Computed values

Ti2TaC2N(10-10) surface (P-3m1), 5.3-Å-thick slab by N12 → density of electronic states g(E) within roughly 0.2 eV on either side of the Fermi level 0.530 states/eV per atom
AgGa2Al5 (C2/m), platinum-for-silver substitution (PtAg), 1/4 substitution by DFT (r2SCAN) → cell length a 7.940 Å, unit cell dimension b 8.113 Å, unit-cell parameter c 5.620 Å, avg. dopant–NN distance (12 neighbors) 2.791 Å, relative change in mean atomic volume -1.452 %
Y4SiPSe2 (P2/m) by TM → heat of formation -1.7 eV/atom
HfSeHBr (R3m) by HSE06+D3(BJ) → theoretical lowest direct band-gap energy E_dir 3.033 eV, hole effective mass (harmonic mean over directions) 0.659 m₀
Sn5BiSe6(010) surface (C2/m), 12.4-Å-thick slab by DFT (r2SCAN) → density of electronic states g(E) within roughly 0.2 eV on either side of the Fermi level 0.300 states/eV per atom
Cs2SnF6 (Fm-3m) by hybrid DFT (HSE06) → heat of formation -2.9 eV/atom
ordered Mg2Si0.25Ge0.75 (Pm-3m), neutral magnesium-site vacancy (VMg), 24 atoms per supercell by DFT (r2SCAN) → average outward displacement of the defect's nearest neighbors 0.044 Å, largest atomic shift in the host crystal 0.137 Å
Rh3BSn (I4/mcm) by DFT (r2SCAN) → heat of formation -0.4 eV/atom
Sc3Sb2Te (C2/m), (100) surface, 14.5 Å film by DFT (r2SCAN) → work function Φ 3.6 eV
TaRh7 (Fm-3m), ruthenium-for-rhodium substitution (RuRh) (next to 12 Rh), 1/28 substitution by DFT (r2SCAN) → cell length a 7.667 Å, avg. dopant–NN distance (12 neighbors) 2.695 Å, relative change in mean atomic volume -0.079 %
MgY3Pd2CuAl2(110) surface (Amm2), 3.8-Å-thick slab by HSEsol (remark: doubtful: it includes the strain energy of another functional's geometry) → surface energy σ 1.5 J/m²
Rb2CuVS4(010) surface (Fddd), 13.2-Å-thick slab by DFT (PBEsol) → electron affinity 3.6 eV